DFT results

* SiH2N(CH3)2 on the Sc/Si-terminated ScSi(010) surface (c < a < b setting): rev-vdW-DF2 (remark: the program warned about an electronic state) shortest bond from adsorbate N to surface Sc 2.30 Å, shortest bond from adsorbate Si to surface Sc 2.81 Å, C-N bond length within the adsorbate 1.48 Å, N-Si bond length within the adsorbate 1.89 Å, Si-H bond length within the adsorbate 1.52 Å